r²SCAN gives La2PtZn3 (Pmm2, No. 25) an imaginary part of the interband dielectric function at 0.5 eV of 134, an imaginary part of the interband dielectric function at 0.75 eV of 71, an imaginary part of the interband dielectric function at 1 eV of 49, an imaginary part of the interband dielectric function at 1.25 eV of 28, an imaginary part of the interband dielectric function at 1.5 eV of 18 and an imaginary part of the interband dielectric function at 2 eV of 10.

r²SCAN predicts that AlIrRhTi (F-43m, No. 216) has an imaginary part of the interband dielectric function at 0.5 eV of 43, an imaginary part of the interband dielectric function at 0.75 eV of 31, an imaginary part of the interband dielectric function at 1 eV of 19, an imaginary part of the interband dielectric function at 1.25 eV of 11, an imaginary part of the interband dielectric function at 1.5 eV of 13 and an imaginary part of the interband dielectric function at 2 eV of 21.

r²SCAN gives BiHo5Ni2 (I4/mcm, No. 140) an imaginary part of the interband dielectric function at 3 eV of 11 and an imaginary part of the interband dielectric function at 5 eV of 7.4.

r²SCAN gives Ga4Pt2Y3 (C2/m, No. 12) an imaginary part of the interband dielectric function at 0.5 eV of 57, an imaginary part of the interband dielectric function at 0.75 eV of 40, an imaginary part of the interband dielectric function at 1 eV of 40, an imaginary part of the interband dielectric function at 1.25 eV of 41, an imaginary part of the interband dielectric function at 1.5 eV of 30 and an imaginary part of the interband dielectric function at 2 eV of 18.

r²SCAN predicts that LaPdPtY (Amm2, No. 38) has an imaginary part of the interband dielectric function at 3 eV of 12 and an imaginary part of the interband dielectric function at 5 eV of 8.6.

r²SCAN gives BaMg4Zn9 (I4/mcm, No. 140) an imaginary part of the interband dielectric function at 0.5 eV of 135, an imaginary part of the interband dielectric function at 0.75 eV of 85, an imaginary part of the interband dielectric function at 1 eV of 56, an imaginary part of the interband dielectric function at 1.25 eV of 46, an imaginary part of the interband dielectric function at 1.5 eV of 41 and an imaginary part of the interband dielectric function at 2 eV of 27.

r²SCAN gives Rh2Y2Zn3 (C2/m, No. 12) an imaginary part of the interband dielectric function at 3 eV of 12 and an imaginary part of the interband dielectric function at 5 eV of 6.3.

r²SCAN predicts that BCSc (Immm, No. 71) has an imaginary part of the interband dielectric function at 3 eV of 12 and an imaginary part of the interband dielectric function at 5 eV of 5.3.

r²SCAN predicts that CuGa3Y2 (Pmm2, No. 25) has an imaginary part of the interband dielectric function at 3 eV of 9.6 and an imaginary part of the interband dielectric function at 5 eV of 9.9.

r²SCAN gives Cu4MgSb (F-43m, No. 216) an imaginary part of the interband dielectric function at 0.5 eV of 18, an imaginary part of the interband dielectric function at 0.75 eV of 17, an imaginary part of the interband dielectric function at 1 eV of 47, an imaginary part of the interband dielectric function at 1.25 eV of 82, an imaginary part of the interband dielectric function at 1.5 eV of 36 and an imaginary part of the interband dielectric function at 2 eV of 21.

r²SCAN predicts that AgO2Y2 (I4/mmm, No. 139) has an imaginary part of the interband dielectric function at 3 eV of 2.6 and an imaginary part of the interband dielectric function at 5 eV of 3.1.

r²SCAN gives CrPt6Ga (P4/mmm) an imaginary part of the interband dielectric function at 0.5 eV of 64, an imaginary part of the interband dielectric function at 0.75 eV of 44, an imaginary part of the interband dielectric function at 1 eV of 37, an imaginary part of the interband dielectric function at 1.25 eV of 37, an imaginary part of the interband dielectric function at 1.5 eV of 30 and an imaginary part of the interband dielectric function at 2 eV of 28.